Calculated properties

When AlPGeS in P3m1, trigonal is calculated with PET-OMAD-S+D3(BJ) (machine-learned potential), the enthalpy of formation is -0.5 eV atom⁻¹.
When AlB4NP4 in R3m, rhombohedral is calculated with MACE-MPA-0 (machine-learned potential), the enthalpy of formation is -0.1 eV atom⁻¹.
We ran SCAN on VMoO5 in P4/n, tetragonal (remark: doubtful: it includes the strain energy of another functional's geometry) and found that its enthalpy of formation is -2.4 eV atom⁻¹.
When BaPd2Si2 in P4/nmm, tetragonal is calculated with GGA-PBEsol, the enthalpy of formation is -0.7 eV atom⁻¹.